- Si3Ge (P-4m2) with In on 4.17% of the Si sites (1.5×10²¹ cm⁻³), ordered alloy, periodic array of neutral dopants, site beside 2 Si and 2 Ge, at the undoped r2SCAN lattice, site symmetry mm2, no spin-orbit coupling: LAK on r2SCAN geometries (remark: the same calculation in HSE06 missed its lab check; another form is close in energy, and other methods may prefer it) computed energy gap change of the dopant-free host with an equal number of holes in a homogeneous neutralizing background 0.030 eV, optical effective mass of the undoped host with the same number of holes in a jellium background 0.391 m_e, unscreened plasma energy of the undoped host at the same hole concentration with a jellium background 2.31 eV
- Si3Ge (P-4m2) doped with antimony to 2.5×10²⁰ cm⁻³ (0.694% of the silicon sites), ordered alloy, periodic array of neutral dopants, site beside 2 Si and 2 Ge, at the undoped r2SCAN lattice, site symmetry mm2, no spin-orbit coupling: LAK on r2SCAN geometries (remark: the same calculation in HSE06 missed its lab check; another form is close in energy, and other methods may prefer it) computed bandgap shift of the undoped host with the same number of added electrons and a uniform compensating background 0.002 eV
- cubic SiC (3C, F-43m) doped with 7.6×10²⁰ cm⁻³ Al (1.56% of the Si sites), periodic charge-neutral doping, pristine r2SCAN lattice constants, SOC not included: r²SCAN (remark: the same calculation in HSE06 missed its lab check) computed energy gap change of the dopant-free host with an equal number of holes in a homogeneous neutralizing background 0.019 eV, optical effective mass of the undoped host with the same number of holes in a jellium background 0.690 m_e, unscreened plasma energy of the undoped host at the same hole concentration with a jellium background 1.23 eV
- 4H-SiC (P63mc) with N on 0.781% of the C sites (3.8×10²⁰ cm⁻³), periodic array of neutral dopants, site beside 4 Si (hexagonal), at the undoped r2SCAN lattice, site symmetry 3m, no spin-orbit coupling: LAK on r2SCAN geometries (remark: the same calculation in HSE06 missed its lab check; another form is close in energy, and other methods may prefer it) computed bandgap shift of the undoped host with the same number of added electrons and a uniform compensating background -0.009 eV, optical effective mass of the undoped host with the same number of electrons added in a jellium background 0.421 m_e, unscreened plasma frequency of the undoped host with the same number of electrons in a jellium background 1.11 eV
- Ga-doped SiGe (F-43m, 7.3×10²⁰ cm⁻³, 3.12% of Si sites substituted), ordered-alloy model without spin-orbit coupling, periodic arrangement of neutral dopant atoms, undoped bulk r2SCAN cell dimensions: TASK on r2SCAN geometries (remark: the same calculation in HSE06 missed its lab check) computed energy gap change of the dopant-free host with an equal number of holes in a homogeneous neutralizing background 0.018 eV, optical effective mass of the undoped host with the same number of holes in a jellium background 0.294 m_e, unscreened plasma energy of the undoped host at the same hole concentration with a jellium background 1.85 eV
- bulk GaN (P63mc) in which tin occupies 2.78% of the gallium positions (impurity density 1.2×10²¹ cm⁻³), periodic charge-neutral doping, pristine r2SCAN lattice constants, SOC not included: LAK on r2SCAN geometries (remark: the same calculation in HSE06 missed its lab check) computed bandgap shift of the undoped host with the same number of added electrons and a uniform compensating background -0.022 eV, absorption-edge blueshift for the pristine host with as many added electrons and a uniform compensating background 1.471 eV, optical effective mass of the undoped host with the same number of electrons added in a jellium background 0.459 m_e, unscreened plasma frequency of the undoped host with the same number of electrons in a jellium background 1.91 eV
- 3C-SiC (F-43m) with Sb on 0.926% of the C sites (4.5×10²⁰ cm⁻³), periodic array of neutral dopants, at the undoped r2SCAN lattice, no spin-orbit coupling: r²SCAN (remark: the same calculation in HSE06 missed its lab check) computed bandgap shift of the undoped host with the same number of added electrons and a uniform compensating background -0.004 eV, optical effective mass of the undoped host with the same number of electrons added in a jellium background 0.326 m_e, unscreened plasma frequency of the undoped host with the same number of electrons in a jellium background 1.38 eV
- bulk ZnO (P63mc) in which boron occupies 6.25% of the zinc positions (impurity density 2.6×10²¹ cm⁻³), periodic charge-neutral doping, pristine r2SCAN lattice constants, SOC not included: r²SCAN (remark: the same calculation in HSE06 missed its lab check) computed bandgap shift of the undoped host with the same number of added electrons and a uniform compensating background -0.057 eV, absorption-edge blueshift for the pristine host with as many added electrons and a uniform compensating background 1.958 eV, optical effective mass of the undoped host with the same number of electrons added in a jellium background 0.583 m_e, unscreened plasma frequency of the undoped host with the same number of electrons in a jellium background 2.50 eV